Simulation summary

Na₂Zn (I4/mcm) | PBE | theoretical density 2.260 g/cc | mean NN distance 3.051 angstrom | unit-cell parameter a 7.670 angstrom | lattice parameter c 5.564 angstrom | average Zn-site bond length (10 nearest neighbors) 3.105 angstrom
MgCd₃S₄ (P3m1) | PBE | theoretical density 4.013 g/cc | mean NN distance 2.528 angstrom | unit-cell parameter a 4.162 angstrom | lattice parameter c 13.51 angstrom | average S-site bond length (4 nearest neighbors) 2.544 angstrom
Cd₄SSe₃ (R3m) | PBEsol | theoretical density 5.453 g/cc | mean NN distance 2.593 angstrom | unit-cell parameter a 4.260 angstrom | lattice parameter c 41.77 angstrom | average Cd-site bond length (4 nearest neighbors) 2.610 angstrom
La₂ScAlO₆ (P2₁/c) | PBEsol | theoretical density 6.206 g/cc | mean NN distance 2.028 angstrom | unit-cell parameter a 5.525 angstrom | lattice constant b 5.529 angstrom | lattice parameter c 9.543 angstrom | cell angle beta (conventional cell) 125.1 degrees
HfZrS₄ (Cmmm) | PBEsol | theoretical density 4.912 g/cc | mean NN distance 2.504 angstrom | unit-cell parameter a 8.553 angstrom | lattice constant b 8.561 angstrom | lattice parameter c 3.675 angstrom | minimum Zr–neighbor distance d_min 2.510 angstrom
fcc Ni | PBEsol (remark: doubtful) | theoretical density 9.373 g/cc [measured: density = 8.91 g/cm³ (300 K, bulk)]
AsNbO4 (Pmn21) | PBE | theoretical density 3.742 g/cc | mean NN distance 1.842 angstrom | unit-cell parameter a 3.985 angstrom | lattice constant b 7.606 angstrom | lattice parameter c 6.789 angstrom | average As-site bond length (5 nearest neighbors) 2.173 angstrom
W₄Mo₃N₇ (P6̄m2), P6̄m2-ordered, unlike-pair fraction 14% | r2SCAN | theoretical density 13.01 g/cc | mean NN distance 2.165 angstrom | unit-cell parameter a 2.864 angstrom | lattice parameter c 20.15 angstrom
Zr₂GeSiO₈ (I4̄) | PBEsol | theoretical density 5.654 g/cc | mean NN distance 1.786 angstrom | unit-cell parameter a 4.797 angstrom | lattice parameter c 10.49 angstrom | average Zr-site bond length (8 nearest neighbors) 2.197 angstrom
Ge2S3Se (P3m1) | PBE+D3(BJ) | theoretical density 4.439 g/cc | mean NN distance 2.446 angstrom | unit-cell parameter a 3.456 angstrom | average Ge-site bond length (6 nearest neighbors) 2.455 angstrom
BAlAs₂ (P3̄m1) | r2SCAN | theoretical density 5.099 g/cc | mean NN distance 2.423 angstrom | unit-cell parameter a 3.429 angstrom | lattice parameter c 6.000 angstrom | average B-site bond length (6 nearest neighbors) 2.357 angstrom
rock-salt SrSe (Fm3̄m) | r2SCAN | theoretical density 4.469 g/cc | mean NN distance 3.140 angstrom | unit-cell parameter a 6.279 angstrom | average Sr-site bond length (6 nearest neighbors) 3.140 angstrom [measured: density = 4.53 g/cm³ (NaCl type, calculated (X-ray) density), a = 6.24 Å (NaCl type)]